NbPdSi in #62, -1.2% (010) biaxial strain; optB88-vdW (remark: doubtful: the average over energy may be far from the value at the Fermi level itself, and can even change the other way); density of states within about 0.4 eV of the Fermi level: 0.575 states/eV per atom